{"formula": "GaSb/InxAl1−xAs (x = 0.1875) heterojunction, coherently strained to (001)-oriented In0.535Al0.465As", "xc": "HSE06 + spin-orbit coupling", "ΔE_c (In0.1875Al0.8125As relative to GaSb) [eV]": -0.143, "ΔE_v (GaSb relative to In0.1875Al0.8125As) [eV]": 1.24, "calculated E_g(GaSb) [eV]": 0.650, "calculated E_g(In0.1875Al0.8125As) [eV]": 1.74}
{"formula": "AlxGa1−xN (x = 0.625)/AlN heterojunction, coherently strained to (0001)-oriented GaN", "xc": "HSE06 + spin-orbit coupling", "ΔE_c (AlN relative to Al0.625Ga0.375N) [eV]": 0.618, "calculated E_g(Al0.625Ga0.375N) [eV]": 4.31, "calculated E_g(AlN) [eV]": 5.08}
{"formula": "In0.3125Ga0.6875As0.125Sb0.875/In0.125Al0.875As0.375Sb0.625 heterojunction, coherently strained to (001)-oriented GaSb", "xc": "HSE06 + spin-orbit coupling", "ΔE_c (In0.125Al0.875As0.375Sb0.625 relative to In0.3125Ga0.6875As0.125Sb0.875) [eV]": 0.539, "ΔE_v (In0.3125Ga0.6875As0.125Sb0.875 relative to In0.125Al0.875As0.375Sb0.625) [eV]": 0.522, "calculated E_g(In0.3125Ga0.6875As0.125Sb0.875) [eV]": 0.333, "calculated E_g(In0.125Al0.875As0.375Sb0.625) [eV]": 1.39}
{"formula": "InAs1−xPx (x = 0.75)/In0.25Al0.6875Ga0.0625As heterojunction, coherently strained to (001)-oriented InP", "xc": "HSE06 + spin-orbit coupling", "ΔE_c (In0.25Al0.6875Ga0.0625As relative to InAs0.25P0.75) [eV]": 0.601, "ΔE_v (InAs0.25P0.75 relative to In0.25Al0.6875Ga0.0625As) [eV]": 0.00465, "calculated E_g(InAs0.25P0.75) [eV]": 1.09, "calculated E_g(In0.25Al0.6875Ga0.0625As) [eV]": 1.70}
{"formula": "InxGa1−xAs (x = 0.9375)/In0.625Al0.375As0.875P0.125 heterojunction, coherently strained to (001)-oriented GaSb", "xc": "HSE06 + spin-orbit coupling", "ΔE_c (In0.625Al0.375As0.875P0.125 relative to In0.9375Ga0.0625As) [eV]": 0.518, "ΔE_v (In0.9375Ga0.0625As relative to In0.625Al0.375As0.875P0.125) [eV]": 0.107, "calculated E_g(In0.9375Ga0.0625As) [eV]": 0.241, "calculated E_g(In0.625Al0.375As0.875P0.125) [eV]": 0.865}
{"formula": "Ge/GaAs0.6875P0.3125 on GaAs(110)", "xc": "HSE06 + spin-orbit coupling", "remark": "this method failed a lab check: barrier for electrons", "ΔE_c (GaAs0.6875P0.3125 relative to Ge) [eV]": 0.121}
{"formula": "In0.5Al0.125Ga0.375As/In0.6875Al0.3125As0.1875P0.8125 heterojunction, coherently strained to (001)-oriented InP", "xc": "HSE06 + spin-orbit coupling", "ΔE_c (In0.6875Al0.3125As0.1875P0.8125 relative to In0.5Al0.125Ga0.375As) [eV]": 0.511, "ΔE_v (In0.5Al0.125Ga0.375As relative to In0.6875Al0.3125As0.1875P0.8125) [eV]": 0.361, "calculated E_g(In0.5Al0.125Ga0.375As) [eV]": 0.825, "calculated E_g(In0.6875Al0.3125As0.1875P0.8125) [eV]": 1.70}
{"formula": "InAs1−xPx (x = 0.5)/InxAl1−xAs (x = 0.25) heterojunction, coherently strained to (001)-oriented InP", "xc": "HSE06 + spin-orbit coupling", "ΔE_c (In0.25Al0.75As relative to InAs0.5P0.5) [eV]": 0.749, "ΔE_v (InAs0.5P0.5 relative to In0.25Al0.75As) [eV]": 0.170, "calculated E_g(InAs0.5P0.5) [eV]": 0.834, "calculated E_g(In0.25Al0.75As) [eV]": 1.75}
{"formula": "InxGa1−xSb (x = 0.3125)/In0.3125Al0.6875As0.5625Sb0.4375 heterojunction, coherently strained to (001)-oriented In0.125Al0.875Sb", "xc": "HSE06 + spin-orbit coupling", "ΔE_c (In0.3125Al0.6875As0.5625Sb0.4375 relative to In0.3125Ga0.6875Sb) [eV]": 0.238, "ΔE_v (In0.3125Ga0.6875Sb relative to In0.3125Al0.6875As0.5625Sb0.4375) [eV]": 0.458, "calculated E_g(In0.3125Ga0.6875Sb) [eV]": 0.299, "calculated E_g(In0.3125Al0.6875As0.5625Sb0.4375) [eV]": 0.995}
{"formula": "In0.1875Ga0.8125As0.1875Sb0.8125/InxAl1−xAs (x = 0.1875) heterojunction, coherently strained to (001)-oriented InP", "xc": "HSE06 + spin-orbit coupling", "ΔE_c (In0.1875Al0.8125As relative to In0.1875Ga0.8125As0.1875Sb0.8125) [eV]": 0.158, "ΔE_v (In0.1875Ga0.8125As0.1875Sb0.8125 relative to In0.1875Al0.8125As) [eV]": 1.16, "calculated E_g(In0.1875Ga0.8125As0.1875Sb0.8125) [eV]": 0.438, "calculated E_g(In0.1875Al0.8125As) [eV]": 1.75}
{"formula": "β-AlGaO3/β-(AlxGa1−x)2O3 (x = 0.625) heterojunction, coherently strained to (−201)-oriented β-Al0.25Ga1.75O3", "xc": "a dielectric-dependent hybrid + spin-orbit coupling", "ΔE_c (β-Al1.25Ga0.75O3 relative to β-AlGaO3) [eV]": 0.190, "calculated E_g(β-AlGaO3) [eV]": 6.14, "calculated E_g(β-Al1.25Ga0.75O3) [eV]": 6.44}
{"formula": "GaAs1−xSbx (x = 0.5)/Al0.3125Ga0.6875As0.625Sb0.375 heterojunction, coherently strained to (001)-oriented InP", "xc": "HSE06 + spin-orbit coupling", "ΔE_c (Al0.3125Ga0.6875As0.625Sb0.375 relative to GaAs0.5Sb0.5) [eV]": 0.181, "ΔE_v (GaAs0.5Sb0.5 relative to Al0.3125Ga0.6875As0.625Sb0.375) [eV]": 0.160, "calculated E_g(GaAs0.5Sb0.5) [eV]": 0.741, "calculated E_g(Al0.3125Ga0.6875As0.625Sb0.375) [eV]": 1.08}
{"formula": "InAs1−xSbx (x = 0.1875)/In0.125Al0.875As0.4375Sb0.5625 heterojunction, coherently strained to (001)-oriented In0.75Al0.25As", "xc": "HSE06 + spin-orbit coupling", "ΔE_c (In0.125Al0.875As0.4375Sb0.5625 relative to InAs0.8125Sb0.1875) [eV]": 1.13, "ΔE_v (InAs0.8125Sb0.1875 relative to In0.125Al0.875As0.4375Sb0.5625) [eV]": 0.262, "calculated E_g(InAs0.8125Sb0.1875) [eV]": 0.111, "calculated E_g(In0.125Al0.875As0.4375Sb0.5625) [eV]": 1.51}
{"formula": "InAs/In0.25Al0.75As0.6875Sb0.3125 heterojunction, coherently strained to (001)-oriented InP", "xc": "HSE06 + spin-orbit coupling", "ΔE_c (In0.25Al0.75As0.6875Sb0.3125 relative to InAs) [eV]": 1.11, "ΔE_v (InAs relative to In0.25Al0.75As0.6875Sb0.3125) [eV]": 0.141, "calculated E_g(InAs) [eV]": 0.319, "calculated E_g(In0.25Al0.75As0.6875Sb0.3125) [eV]": 1.57}
{"formula": "InxGa1−xAs (x = 0.25)/In0.375Al0.625As0.75P0.25 heterojunction, coherently strained to (001)-oriented In0.25Ga0.75As", "xc": "HSE06 + spin-orbit coupling", "ΔE_c (In0.375Al0.625As0.75P0.25 relative to In0.25Ga0.75As) [eV]": 0.679, "ΔE_v (In0.25Ga0.75As relative to In0.375Al0.625As0.75P0.25) [eV]": 0.394, "calculated E_g(In0.25Ga0.75As) [eV]": 0.883, "calculated E_g(In0.375Al0.625As0.75P0.25) [eV]": 1.96}
{"formula": "Al0.375Ga0.625N/In0.25Ga0.75N on Al0.0625Ga0.9375N(0001)", "xc": "HSE06 + spin-orbit coupling", "ΔE_c (In0.25Ga0.75N relative to Al0.375Ga0.625N) [eV]": -1.10, "calculated E_g(Al0.375Ga0.625N) [eV]": 3.91, "calculated E_g(In0.25Ga0.75N) [eV]": 2.29}